Computed values

formula, space group, functional, result
Cs₂PuBr₆, "Fm3̄m, no. 225", r²SCAN+U, nearest neighbours (Pu–Br) 2.76 Å; nearest neighbours (Cs–Br) 3.95 Å
Y₆PdGe₂, "P6̄2m, no. 189", r²SCAN, nearest neighbours (Y–Pd) 2.94 Å; nearest neighbours (Y–Ge) 3.02 Å
Am₄O₃Br₄, "Pmm2, no. 25", r²SCAN+rVV10, nearest neighbours (Am–O) 2.28 Å; nearest neighbours (Am–Br) 3.05 Å
Rb₂SrAs₂O₇, "C2/c, no. 15", r²SCAN, nearest neighbours (As–O) 1.66 Å; nearest neighbours (Sr–O) 2.48 Å; nearest neighbours (Rb–O) 2.88 Å
Li₂NiH₅, "Cmcm, no. 63", r²SCAN, nearest neighbours (Ni–H) 1.49 Å; nearest neighbours (Li–H) 1.83 Å
Ba3La3MgSe8, R-3m, r²SCAN+rVV10, nearest neighbours (Mg–Se) 2.87 Å; nearest neighbours (La–Se) 3.02 Å; nearest neighbours (Ba–Se) 3.23 Å
YRuIn5, P4/mmm, r²SCAN, nearest neighbours (Ru–In) 2.74 Å; nearest neighbours (In–In) 2.95 Å; nearest neighbours (Y–In) 3.24 Å
CePuN2, R-3m, r²SCAN, nearest neighbours (Pu–N) 2.50 Å; nearest neighbours (Ce–N) 2.51 Å
Ti2Ni3Pd3, Pmmm, r²SCAN, nearest neighbours (Ti–Ni) 2.60 Å; nearest neighbours (Ni–Pd) 2.61 Å; nearest neighbours (Pd–Pd) 2.66 Å
Na₃MnNp₂N₆, "C2/m, no. 12", r²SCAN, nearest neighbours (Np–N) 1.97 Å; nearest neighbours (Mn–N) 2.00 Å; nearest neighbours (Na–N) 2.52 Å
Y₂ScZn₃, "P3̄m1, no. 164", r²SCAN, nearest neighbours (Y–Zn) 2.94 Å; nearest neighbours (Sc–Zn) 3.03 Å
Ta₂Cr, "Cmcm, no. 63", r²SCAN, nearest neighbours (Ta–Cr) 2.61 Å
Cr₂Co₃Zn, "P4/mmm, no. 123", r²SCAN, nearest neighbours (Cr–Co) 2.39 Å; nearest neighbours (Co–Zn) 2.53 Å
C₂₀H₁₇N₃, "P2₁, no. 4", r²SCAN+rVV10, nearest neighbours (C–H) 1.08 Å; nearest neighbours (C–N) 1.16 Å; nearest neighbours (C–C) 1.37 Å
NaMgScF₆, "P3̄1c, no. 163", r²SCAN, nearest neighbours (Mg–F) 1.99 Å; nearest neighbours (Sc–F) 2.02 Å; nearest neighbours (Na–F) 2.34 Å
Hf₂ON₂, "P1, no. 1", r²SCAN, nearest neighbours (Hf–N) 2.06 Å; nearest neighbours (Hf–O) 2.10 Å